Calculated properties

tin silicide Sn<sub>3</sub>Si<sub>5</sub> in Pm by LAK -> hole mass (harmonic mean over directions) 0.169 m_e